interstitial H in amorphous Ga-Sn oxide (Ga:Sn = 1:1) (mean over sites) was studied in HSE06 (relaxed in HSE06) + transition-state theory with r²SCAN prefactors (remark: a learned potential made the glass; not checked against measurements; in r2SCAN it would probably ionise first at some sites), where its log10 of the lowest-barrier hop's rate per second (charge -1, H moves among the metals, at 100 °C) equals -2.8, its log10 of the lowest-barrier hop's rate per second (charge -1, H moves among the metals, at 250 °C) equals 1.7 and its log10 of the lowest-barrier hop's rate per second (charge -1, H moves among the metals, at 400 °C) equals 4.1.
low-density amorphous InGaZnO<sub>4</sub> (mass density 5.24 g/cm³) containing an O_i defect (mean of the values at the individual sites) was studied in HISS + transition-state theory with r²SCAN prefactors (remark: a learned potential made the glass; not checked against measurements; it may sooner change its charge at most sites; a lower hop is often missed), where its log10 of the lowest-barrier hop's rate per second (charge 0, the O-O bond passes to another pair of O, at 100 °C) equals -10.8, its log10 of the lowest-barrier hop's rate per second (charge 0, the O-O bond passes to another pair of O, at 250 °C) equals -4.0 and its log10 of the lowest-barrier hop's rate per second (charge 0, the O-O bond passes to another pair of O, at 400 °C) equals -0.1.
Within HSE06 + transition-state theory with r²SCAN prefactors, interstitial H in amorphous In-Ga-Zn oxide (In:Ga:Zn = 3:1:1) (mean over sites) (remark: a learned potential made the glass; not checked against measurements; in r2SCAN it would probably ionise first at some sites; leaves out hops that are too fast for the theory, which lowers the mean) is found to have a log10 of the lowest-barrier hop's rate per second (charge -1, H moves among the metals, at 250 °C) of 5.7 and a log10 of the lowest-barrier hop's rate per second (charge -1, H moves among the metals, at 400 °C) of 7.4.
Within HSE06 + transition-state theory with r²SCAN prefactors, oxygen vacancy in amorphous In–W–O (In:W = 5:1) (mean of the values at the individual sites) (remark: a learned potential made the glass; not checked against measurements) is found to have a log10 of the lowest-barrier hop's rate per second (charge +2, the vacancy moves, at 100 °C) of 4.1, a log10 of the lowest-barrier hop's rate per second (charge +2, the vacancy moves, at 250 °C) of 6.6 and a log10 of the lowest-barrier hop's rate per second (charge +2, the vacancy moves, at 400 °C) of 7.9.
missing oxygen atom in the amorphous SnO<sub>2</sub> network (mean of the values at the individual sites) was studied in DD-PBE0 + transition-state theory with r²SCAN prefactors (remark: a learned potential made the glass; not checked against measurements; only 6 of 24 sites gave a value; in r2SCAN it would probably ionise first at most sites; a larger cell would probably lower r2SCAN's barrier at most sites), where its log10 of the lowest-barrier hop's rate per second (charge 0, the vacancy moves, at 100 °C) equals -15.1, its log10 of the lowest-barrier hop's rate per second (charge 0, the vacancy moves, at 250 °C) equals -6.8 and its log10 of the lowest-barrier hop's rate per second (charge 0, the vacancy moves, at 400 °C) equals -2.2.
an interstitial O<sub>2</sub> molecule in a-InGaO with In:Ga = 1:5 (mean of void-adjacent sites) was studied in r²SCAN + transition-state theory (remark: a learned potential made the glass; not checked against measurements; only 4 of 8 sites gave a value; it may sooner change its charge at most sites; a lower hop is often missed; one hop doesn't show how mobile it is), where its log10 of the lowest-barrier hop's rate per second (charge 0, O2 moves to another place, at 100 °C) equals -14.1, its log10 of the lowest-barrier hop's rate per second (charge 0, O2 moves to another place, at 250 °C) equals -6.5 and its log10 of the lowest-barrier hop's rate per second (charge 0, O2 moves to another place, at 400 °C) equals -2.3.
Within HISS + transition-state theory with r²SCAN prefactors, H interstitial in amorphous In-Si-Zn-O (In:Si:Zn = 3:1:2) (mean of the values at the individual sites) (remark: a learned potential made the glass; not checked against measurements; in r2SCAN it would probably ionise first at some sites) is found to have a log10 of the lowest-barrier hop's rate per second (charge -1, H moves among the metals, at 100 °C) of 0.9, a log10 of the lowest-barrier hop's rate per second (charge -1, H moves among the metals, at 250 °C) of 4.4 and a log10 of the lowest-barrier hop's rate per second (charge -1, H moves among the metals, at 400 °C) of 6.3.
Within HISS + transition-state theory with r²SCAN prefactors, an interstitial N<sub>2</sub> molecule in 3:1:2 amorphous In-Ga-Zn oxide (ratio In:Ga:Zn) (mean of void-adjacent sites) (remark: a learned potential made the glass; not checked against measurements; a lower hop is often missed; one hop doesn't show how mobile it is) is found to have a log10 of the lowest-barrier hop's rate per second (charge 0, N2 moves to another place, at 100 °C) of -10.1, a log10 of the lowest-barrier hop's rate per second (charge 0, N2 moves to another place, at 250 °C) of -3.7 and a log10 of the lowest-barrier hop's rate per second (charge 0, N2 moves to another place, at 400 °C) of -0.1.
a-In-Zn-O (In:Zn = 5:1) containing an H_i defect (mean of the values at the individual sites) was studied in DD-PBE0 + transition-state theory with r²SCAN prefactors (remark: a learned potential made the glass; not checked against measurements; in r2SCAN it would probably ionise first at most sites; a larger cell would probably lower r2SCAN's barrier at some sites), where its log10 of the lowest-barrier hop's rate per second (charge -1, H moves among the metals, at 100 °C) equals 1.5.
Within DD-PBE0 + transition-state theory with r²SCAN prefactors, F occupying the oxygen site in amorphous 1:3:2 In-Ga-Zn oxide (mean of the values at the individual sites) (remark: a learned potential made the glass; not checked against measurements; a lower hop is often missed; one hop doesn't show how mobile it is) is found to have a log10 of the lowest-barrier hop's rate per second (charge +1, F moves to another place, at 100 °C) of -9.6, a log10 of the lowest-barrier hop's rate per second (charge +1, F moves to another place, at 250 °C) of -3.2 and a log10 of the lowest-barrier hop's rate per second (charge +1, F moves to another place, at 400 °C) of 0.3.